compound & space group & system & theory & remark & result & measured \\
\hline
(0 1 0)-oriented Ag2CdSn surface & #11 & 7.2 Å thick film & GGA-PBE & - & average distance from each atom to its closest neighbor 2.962 Å; extent of the slab's atomic coordinates along the surface normal 5.304 Å; smallest interatomic separation 2.867 Å & - \\
ordered In0.5Ga0.5S0.5Se0.5 & #160 & - & HSE & - & computed minimum direct energy gap 1.562 eV & - \\
Mg2ZnAs2P4 & #111 & - & r²SCAN & - & ΔE_f -0.07 eV/atom & - \\
(1 1 1)-oriented bcc elemental iron surface & #229 & 6.6 Å thick film & GGA-PBE & - & electron work function 3.94 eV & work function = 4.81 eV (bcc, single crystal, (111) face, photoemission) \\
InGaAlP3 & #156 & - & GGA-PBEsol & - & length of lattice vector a 3.952 Å; unit-cell edge length c 9.722 Å & - \\
(1 1 0)-oriented L10 AuCu surface & - & 8.2 Å thick film & r²SCAN & - & electron work function 4.90 eV & - \\
LiFeVO4 & #63 & - & GGA-PBEsol & - & maximum zone-centre phonon frequency ω_max of the modelled cell 809.8 1/cm; maximum site-projected spin moment 3.296 Bohr magnetons & - \\
cubic aluminium antimonide & - & - & r2SCAN+rVV10 & doubtful: it includes the strain energy of another functional's geometry & ΔE_f -0.23 eV/atom & formation enthalpy = -50.2 kJ/mol (cubic, 298 K) \\
MnP-type PtGe & Pnma & (100) surface, 8.6 Å film & PET-MAD-S 1.6 (machine-learned potential) & - & E_surf 1.31 J/m^2 & - \\
(0 1 0)-oriented TiTaNbMo3 surface & #35 & 6.8 Å thick film & DFT-LDA & - & average distance from each atom to its closest neighbor 2.675 Å; extent of the slab's atomic coordinates along the surface normal 4.647 Å; smallest interatomic separation 2.659 Å & - \\
NaNO2 & Imm2 & (010) surface, 10.8 Å film & BLYP & - & electron affinity (EA) 3.93 eV & - \\
(11-20)-oriented GaTaC2 surface & #160 & 8.6 Å thick film & rev-vdW-DF2 & - & ionization potential 4.55 eV & - \\
(11-20)-oriented ordered Ga0.5Al0.5P0.5Sb0.5 surface & #160 & 6.2 Å thick film & GGA-PBE & - & ionization potential 4.86 eV & - \\
InTe & R3m & neutral Te vacancy (site 2 of 2), under +1.2% of biaxial strain in the (0001) plane, 28-atom cell, In-rich & MACE-MPA-0+D3(BJ) (machine-learned potential) & - & energy of formation 1.39 eV & - \\
TaRuN & P4/nmm & (100) surface, 6.0 Å film & GGA-PBE & - & E_surf 2.60 J/m^2 & - \\
dyscrasite (Ag3Sb) & #25 & point defect Zn_Ag (site 2 of 3), 4.17% Zn-doped, under -0.5% (001) epitaxial strain & GGA-PBEsol & - & density of states N(E) averaged over approximately E_F ± 0.4 eV 0.279 states/eV per atom & - \\
HfSn2S5Se & - & point defect P_S (site 3 of 5) in a sheet, 20% P doping & GGA-PBE & doubtful & electron work function 6.07 eV & - \\
GaAl2As2P & #156 & - & GGA-PBEsol & - & V/N 22.0 Å^3/atom & - \\
Pt2Al3 & #164 & neutral point defect O_i, 30-atom supercell, Pt-rich conditions & GGA-PBEsol & - & energy of formation -1.21 eV & - \\
(1 1 0)-oriented thortveitite-type cadmium diarsenate surface & - & 5.5 Å thick film & GGA-PBE & - & ionization potential 7.30 eV & - \\
Ba2RuTaO6 & #225 & - & DFT-LDA & - & density of states N(E) averaged over approximately E_F ± 0.4 eV 0.369 states/eV per atom; maximum site-projected spin moment 0.000 Bohr magnetons & - \\
ordered CuIn0.5Al0.5O2 & #166 & neutral point defect V_O (next to 1 Cu), 32-atom host supercell & GGA-PBEsol & - & maximum host-atom displacement 0.236 Å & - \\
V2CoNiSi2 & #115 & neutral point defect Co_i, 24-atom host supercell & r²SCAN & doubtful & density of states N(E) averaged over approximately E_F ± 0.4 eV 0.566 states/eV per atom; spin polarisation near the Fermi level 77.66 %; net spin magnetisation per cell 6.914 Bohr magnetons & - \\
TiW & #11 & neutral point defect N_i, 32-atom host supercell & r²SCAN & - & maximum host-atom displacement 0.294 Å & - \\
TaSnSe4 & #10 & isolated sheet, 2-layer & LDA (VWN) & - & density of states N(E) averaged over approximately E_F ± 0.2 eV 0.411 states/eV per atom & - \\
MgO (magnesium monoxide) & #225 & (0 0 1) surface plane, 12.6 Å thick film & PBE+D2 & doubtful: it includes the strain energy of another functional's geometry & E_surf 1.29 J/m^2 & surface energy = 1.2 J/m² ((001) face, extrapolated to 0 K) \\
Li2ScSbS4 & C2/m & - & GGA-PBEsol & - & length of lattice vector a 12.26 Å; lattice parameter b 3.740 Å; unit-cell edge length c 6.586 Å; calculated density 3.453 g/cc; average distance from each atom to its closest neighbor 2.612 Å; mean nearest-neighbour (NN) distance of antimony for a coordination number of 6 2.695 Å & - \\
thortveitite (scandium pyrosilicate) & - & - & RPBE & - & computed band gap 4.52 eV & - \\
zinc-blende GaSb & F-43m & - & GGA-PBEsol & - & V/N 28.6 Å^3/atom & - \\
MnCoNi6 & P4/mmm & neutral Co vacancy, 32-atom cell & GGA-PBEsol & - & average outward displacement of the defect's nearest neighbors -0.015 Å; maximum host-atom displacement 0.017 Å & - \\
Sn2Si5Ge7 & Cm & Al substituting for Si (site 3 of 5), 1 in 15 & AM05 & doubtful: it includes the strain energy of another functional's geometry & energy of substitution -0.09 eV & - \\
(1 0 0)-oriented ordered Zr0.5Ti0.5O2 surface & #119 & 3.9 Å thick film & HSEsol & - & electron affinity (EA) 3.05 eV & - \\